Q: What does r2SCAN+rVV10 give for Au(111)/PbBr2(100), fit 4?
A: The d_min (film–substrate) is 2.76 Å and the interface dipole Δ is -0.156 eV.

Q: What does r2SCAN+rVV10 give for ScSb(100)/ZnSb2O6(100)?
A: The d_min (film–substrate) is 1.82 Å and the interface dipole Δ is -1.97 eV.

Task: estimate the r2SCAN+rVV10 result for Al(111)/SrCu2O2(100).
Answer: d_min (film–substrate) 1.70 Å and interface dipole Δ 0.431 eV

Q: What does r2SCAN+rVV10 give for Ti(0001)/rhombohedral LaAlO3(0001), fit 3?
A: The d_min (film–substrate) is 2.00 Å and the interface dipole Δ is 1.97 eV.

Task: estimate the r2SCAN+rVV10 result for P42/mnm IrO2(101) on Fm-3m Li2Te(111), fit 4.
Answer: d_min (film–substrate) 1.75 Å and interface dipole Δ 1.02 eV

Task: estimate the r2SCAN+rVV10 result for MoB2(10-14)/CaS(100).
Answer: d_min (film–substrate) 2.59 Å and interface dipole Δ 1.61 eV

Q: What does r2SCAN+rVV10 give for MgAg(100)/ZrSiO4(110)?
A: The d_min (film–substrate) is 1.99 Å and the interface dipole Δ is -0.505 eV.

Task: estimate the r2SCAN+rVV10 result for CaI2(0001)/Si(111).
Answer: d_min (film–substrate) 3.76 Å

Task: estimate the r2SCAN+rVV10 result for Ti(0001)/CuAlS2(101).
Answer: d_min (film–substrate) 2.42 Å and interface dipole Δ 0.189 eV

Q: What does r2SCAN+rVV10 give for Ti(0001)/CaTiO3(100)?
A: The d_min (film–substrate) is 1.97 Å and the interface dipole Δ is 0.807 eV.

Task: estimate the r2SCAN+rVV10 result for BaF2(110)/trigonal SiO2(10-11), fit 2.
Answer: d_min (film–substrate) 1.61 Å

Q: What does r2SCAN+rVV10 give for Ag(100)/NdB3O6(10-1)?
A: The d_min (film–substrate) is 2.61 Å and the interface dipole Δ is 0.636 eV.

Task: estimate the r2SCAN+rVV10 result for Sc2C(0001)/CaS(100).
Answer: d_min (film–substrate) 2.78 Å and interface dipole Δ 2.07 eV

Task: estimate the r2SCAN+rVV10 result for Pm-3m LuPd(100) on Fm-3m CaO(100), fit 2.
Answer: d_min (film–substrate) 2.07 Å and interface dipole Δ 2.78 eV

Q: What does r2SCAN+rVV10 give for Al(111)/CaO(100)?
A: The d_min (film–substrate) is 1.98 Å and the interface dipole Δ is 3.14 eV.

Task: estimate the r2SCAN+rVV10 result for ZnTe(111)B/B(10-11).
Answer: d_min (film–substrate) 2.01 Å and interface dipole Δ 0.133 eV

Task: estimate the r2SCAN+rVV10 result for LaRu2(100)/LiBr(100).
Answer: d_min (film–substrate) 2.89 Å and interface dipole Δ 0.504 eV

Task: estimate the r2SCAN+rVV10 result for Pm-3m LaZn(110) on Fm-3m CdF2(110).
Answer: d_min (film–substrate) 2.36 Å and interface dipole Δ -0.757 eV

Task: estimate the r2SCAN+rVV10 result for Fm-3m NbC(100) on Fm-3m MgO(100).
Answer: d_min (film–substrate) 2.83 Å and interface dipole Δ 0.682 eV

Q: What does r2SCAN+rVV10 give for cubic C(111)/Mg3NF3(100)?
A: The d_min (film–substrate) is 1.59 Å.

Q: What does r2SCAN+rVV10 give for monoclinic MoTe2(001)/YVO4(100)?
A: The d_min (film–substrate) is 3.27 Å and the interface dipole Δ is -0.327 eV.

Q: What does r2SCAN+rVV10 give for Bi(01-12)/BaZrO3(100)?
A: The d_min (film–substrate) is 3.16 Å and the interface dipole Δ is 0.243 eV.

Task: estimate the r2SCAN+rVV10 result for Pd13Te3(100)/MgO(100).
Answer: d_min (film–substrate) 2.47 Å and interface dipole Δ 1.25 eV

Task: estimate the r2SCAN+rVV10 result for IrO2(100)/CdF2(110).
Answer: d_min (film–substrate) 2.00 Å and interface dipole Δ 2.04 eV